DFT results

| crystal | symmetry | system | method | result |
|---|---|---|---|---|
| BaEr2Te4 | #62 | - | r²SCAN+rVV10 | density 6.75 g/cm³; energy above competing phases -42 meV/atom |
| BaO3Th | #62 | - | r²SCAN | elongation of the equilibrium shape 1.01; flatness of the equilibrium shape 1.01; share of the equilibrium shape on its main form of face 35 %; mean surface energy of the equilibrium shape 0.912 J/m²; formation energy of a 5 nm particle -3.491 eV per atom; sphericity of the equilibrium shape 0.92 |
| AlInO3 | #194 | - | a search for surface states (r²SCAN) | theoretical reach of empty surface states into the gap 0.57 eV; theoretical reach of filled surface states into the gap 0.64 eV; theoretical part of the gap that surface states fill 1.21 eV |
| As16In8Mg4RuSn3 | #119 | - | r²SCAN+rVV10 | density 5.09 g/cm³; energy above competing phases 87 meV/atom; cohesive energy 3.28 eV/atom |
| Ag2S3SeSnZn | #8 | - | G₀W₀@r²SCAN (with r²SCAN's spin-orbit coupling added) | theoretical excess of the least direct gap over the band gap by G0W0 with spin-orbit coupling 0.00 eV |
| BC32Hf8Nb24 | #160 | no spin | r²SCAN | volume 11.5 Å³/atom |
| In7Ga8Al16WO48 | C2 | - | r²SCAN | bulk modulus 126 GPa |
| Pt8Al | I4/mmm | (211) surface | r²SCAN | surface energy 1.93 J/m2 |